{"compound": "adsorbate-free TiN(100) paired with non-crystalline SiO2 bearing 4.1 OH per square nanometre", "system": "initial uptake of Mo(C6H6)2 after the inhibitor butanethiol (100 Pa; a full layer wherever it stays), precursor pressure at the surface 10 Pa", "method": "transition-state theory on optB88-vdW//r2SCAN+rVV10 (no better than guessing on published processes)", "remark": "r2SCAN+rVV10 missed its lab check on sticking probabilities; first steps on ideal surfaces, not a film's selectivity; one patch of a glass that a learned potential made; the limits are for a further step that takes 1 s or no time; the slab has a lower form; this approach missed its lab check on selectivity; uptake on SiO2 may be too low; uptake on TiN(100) may be too low", "lower limit of log10(uptake rate on TiN(100) / uptake rate on SiO2) at 150 °C": -67.4, "lower limit of log10(uptake rate on TiN(100) / uptake rate on SiO2) at 250 °C": -54.7, "lower limit of log10(uptake rate on TiN(100) / uptake rate on SiO2) at 350 °C": -45.9, "upper limit of log10 of the uptake rate on TiN(100) over that on SiO2 at 150 °C": -64.0, "upper limit of log10 of the uptake rate on TiN(100) over that on SiO2 at 250 °C": -49.0, "upper limit of log10 of the uptake rate on TiN(100) over that on SiO2 at 350 °C": -38.9}